cubic Sc6Mg2O in No. 225, (001) in-plane biaxial strain of -3.6%
functional: BEEF-vdW
density of states within about 0.2 eV of the Fermi level: 1.184 states/eV per atom
energy relative to the unstrained cell: 19.98 meV/atom
mean in-plane stress, positive in tension: -4.390 GPa

Sr2CuPd3P4 in P-4m2, -1.5% biaxial strain in the (001) plane
functional: PBEsol
remark: doubtful
density of states within about 0.2 eV of the Fermi level: 0.321 states/eV per atom
energy relative to the unstrained cell: 3.962 meV/atom

monoclinic RuTa5 in No. 12, (001)-plane biaxial strain: -1.5%, cell clamped out of plane
functional: PBEsol
density of states within about 0.2 eV of the Fermi level: 0.653 states/eV per atom
energy relative to the unstrained cell: 13.00 meV/atom
mean in-plane stress, positive in tension: -8.463 GPa

tetragonal RuCaC in No. 129, under 6 GPa pressure
functional: LDA
density of states within about 0.2 eV of the Fermi level: 0.508 states/eV per atom

triclinic Sn6CuPd in No. 2
functional: PBEsol
density of states within about 0.2 eV of the Fermi level: 0.413 states/eV per atom

Ru7Co in P-6m2
functional: r²SCAN
density of states within about 0.2 eV of the Fermi level: 0.842 states/eV per atom
spin polarisation near the Fermi level: -4.90 %
largest spin moment on one atom: 1.761 μB

cubic Ru2TaMg in No. 225
functional: PBEsol
density of states within about 0.2 eV of the Fermi level: 0.744 states/eV per atom
mean Fermi velocity: 4.123 10⁵ m/s

cubic CdCu7 in No. 225, uniaxial strain ε = +1.5% along [001]
functional: PBEsol
density of states within about 0.2 eV of the Fermi level: 0.313 states/eV per atom
energy relative to the unstrained cell: 0.565 meV/atom
uniaxial stress, positive in tension: 1.067 GPa